Calculated properties

GaBP$_2$ (P-4m2) by PET-OMAD-S (machine-learned potential) -> wavenumber of the lowest-lying optical phonon at the Brillouin zone centre (negative if imaginary) 157.6 1/cm
Co$_2$NiSi$_6$ (I4/mmm), -1% [100] uniaxial strain by BLYP -> average DOS within approximately ±0.2 eV of the Fermi level 0.264 states/eV per atom
ordered PbGe$_{0.5}$Sn$_{0.5}$ (P-4m2) by SCAN -> average DOS within approximately ±0.2 eV of the Fermi level 0.192 states/eV per atom, average band velocity magnitude at E$_F$ 6.943 10⁵ m/s
Pb2SnTiO6 (Amm2) by PBE -> a 7.993 Å, length of lattice vector b 5.805 Å, lattice parameter c 5.953 Å, mass density 8.139 g cm⁻³, mean nearest-neighbour (NN) spacing 2.039 Å
ordered TiGe$_{0.25}$Si$_{1.75}$ (C2), +3% [001] uniaxial strain, lateral dimensions fixed by PBEsol -> average DOS within approximately ±0.4 eV of the Fermi level 0.385 states/eV per atom, E$_{strain}$ 15.03 meV per atom, uniaxial stress (+ tensile, − compressive) 11.15 GPa
HfTa$_2$MoC$_4$ (R3m), +1.5% [1-100] uniaxial strain by WC -> average DOS within approximately ±0.2 eV of the Fermi level 0.328 states/eV per atom
tetragonal GeO$_2$, (001) plane strained biaxially by -1% by PBEsol -> out-of-plane strain normal to (001) 0.642 %
Ca$_3$AsPO$_8$ (R3m) by LAK (remark: doubtful: it includes the strain energy of another functional's geometry) -> ΔE$_f$ -2.84 eV per atom
ordered PtIn$_{1.5}$Ga$_{0.5}$ (P-4m2), under 3 GPa pressure by revPBE -> V/N 21.6 Å³/atom
TiSi$_6$C$_7$ (R3m), -0.75% [0001] uniaxial strain by GFN1-xTB (tight binding) -> average electron effective mass 1.63 m0
GaAlN2 (Pmn21), +3% biaxial strain in the (100) plane by PBEsol -> hole conductivity effective mass (directional harmonic mean) 0.546 m0, E$_{strain}$ 23.72 meV per atom, mean in-plane normal stress in the tension-positive convention 11.45 GPa
ordered Ba$_{0.5}$Ca$_{0.5}$RuO$_3$ (I-42m) by SCAN -> average DOS within approximately ±0.2 eV of the Fermi level 1.056 states/eV per atom, largest atomic spin magnetic moment 0.000 μB
TaSiCSn (P3m1) by optB86b-vdW -> average DOS within approximately ±0.4 eV of the Fermi level 0.570 states/eV per atom
NbW$_2$MoSe$_8$ (Pmm2), -2% [001] uniaxial strain by rev-vdW-DF2 -> V/N 20.6 Å³/atom
BeZn3S3Se (P3m1) by HSEsol -> calculated minimum direct energy gap 3.076 eV
AlB$_2$As$_3$ (P-6m2) by LDA -> V/N 17.2 Å³/atom
In$_2$GeGa$_2$Te$_5$ (R3m), (0001) plane strained biaxially by -1.5% by PBEsol (remark: doubtful) -> E$_{strain}$ 2.730 meV per atom
ordered CuIn$_{0.5}$Ga$_{0.5}$O$_2$ (P-3m1), (0001) plane strained biaxially by +2.4% by MACE-MPA-0 (machine-learned potential) -> V/N 13.4 Å³/atom
ordered Al$_{0.75}$Ga$_{0.25}$As (P3m1) by MACE-MPA-0 (machine-learned potential) -> ΔE$_f$ -0.45 eV per atom
rocksalt TlBr (Fm-3m), same cell size and shape as TlCl by AM05 -> bulk modulus 36 GPa [measured: unstrained TlBr (Pm-3m): bulk modulus = 22.5 GPa (single crystal, 293 K, from single-crystal elastic constants)]
Cd$_3$Hg$_3$S$_5$Se (P3m1), (0001) plane strained biaxially by -1% by r²SCAN -> out-of-plane strain normal to (0001) 0.935 %
SnSi4C5 (R3m) by PBEsol (remark: doubtful: it includes the strain energy of another functional's geometry) -> ΔE$_f$ 0.07 eV per atom
In$_5$Sn (R32) by PET-MAD-S 1.6 (machine-learned potential) -> V/N 26.3 Å³/atom
TlGeI$_3$ (R3m), +1.6% [0001] uniaxial strain by PBEsol -> hole conductivity effective mass (directional harmonic mean) 0.090 m0, E$_{strain}$ 0.329 meV per atom, uniaxial stress (+ tensile, − compressive) 0.190 GPa
RuWO$_5$ (Pmma) by LDA (remark: doubtful) -> average DOS within approximately ±0.4 eV of the Fermi level 0.222 states/eV per atom
TiV$_2$ (Fd-3m), -1.5% [111] uniaxial strain by MEAM (force field) -> E$_{strain}$ 1.866 meV per atom, uniaxial stress (+ tensile, − compressive) -2.665 GPa
BiVO4 (P-4m2) by LAK -> calculated band-gap energy 0.00 eV
HfWCN (P3m1) by PBEsol -> a 2.970 Å, lattice parameter c 5.758 Å, mass density 14.66 g cm⁻³, mean nearest-neighbour (NN) spacing 2.203 Å
SnZr$_3$O$_8$ (Amm2) by PBEsol -> average electron effective mass 0.63 m0
Bi2AlFeO6 (Amm2) by PBE (remark: doubtful) -> hole conductivity effective mass (directional harmonic mean) 4.681 m0
CdCl2-type CoCl$_2$ by LDA -> wavenumber of the lowest-lying optical phonon at the Brillouin zone centre (negative if imaginary) 162.2 1/cm
PdTe2, sheet, +1% biaxial strain in its plane by PBEsol (remark: doubtful) -> average electron effective mass 0.43 m0